compound, space group, system, theory, result, measured
RbSeO2F, "P21/m, no. 11", +1.6% biaxial (001) strain at constant perpendicular cell length, PBEsol, theoretical Eg (direct) 3.380 eV, -
HfTiSnS6, R-3, +0.75% uniaxial strain along [11-20], HSE06+D3, theoretical Eg (direct) 1.565 eV; energy relative to the unstrained structure 0.383 meV per atom; longitudinal stress in uniaxial tension (+) or compression (−) 0.849 GPa, -
NaBeP, "P63/mmc, no. 194", -, DD-RSH-CAM, theoretical Eg (direct) 2.655 eV, -
Hf4Ni4TlInSb2, "I-4, no. 82", -, r2SCAN+rVV10, theoretical Eg (direct) 0.411 eV, -
C18H10Cl2, "P-1, no. 2", pressurized to 2 GPa, HSE06+D3(BJ), theoretical Eg (direct) 1.621 eV; hole conductivity effective mass (directional harmonic mean) 2.195 m0, -
Cu2ZnSnS4, I-4, "-3.6% uniaxial strain along [110], other dimensions held", revM06, theoretical Eg (direct) 3.211 eV, -
Sb2S3, P21/m, -, r2SCANh, theoretical Eg (direct) 1.609 eV; 50th-percentile optical transition energy 3.555 eV, "Sb2S3 (Pnma): smallest direct gap = 1.72 eV (single crystal, direct, optical absorption)"
ordered MgS0.8Te0.2, "I-4, no. 82", -, v2-sregTM, theoretical Eg (direct) 3.239 eV, -
MgCd4Zn3S8, P3m1, -0.8% uniaxial strain along [0001], GAM, theoretical Eg (direct) 1.796 eV, -
C5H5FBrN, "P21/m, no. 11", -, HSE06+D3, theoretical Eg (direct) 3.605 eV, -
Ge6H22N2O6P2, "P21/c, no. 14", -, PBE0, theoretical Eg (direct) 5.486 eV, -
BaCu2S2, I4/mmm, -, GW (G0W0@PBE), theoretical Eg (direct) 0.805 eV, "BaCu2S2 (α, Pnma): band gap = 2.3 eV"
NaLi3Au4Br8, "R-3m, no. 166", -, HSE06, theoretical Eg (direct) 4.031 eV, -
Cs2SO3, "P-3m1, no. 164", -, evGW@r2SCAN, theoretical Eg (direct) 7.552 eV, -
TiSSe, "I212121, no. 24", uniaxial strain ∥ [010]: +2%, GW (G0W0@PBE), theoretical Eg (direct) 2.667 eV, -
CIN, "Pmmn, no. 59", pressurized to 1.5 GPa, HSE06+D3, theoretical Eg (direct) 5.040 eV; hole conductivity effective mass (directional harmonic mean) 0.923 m0, -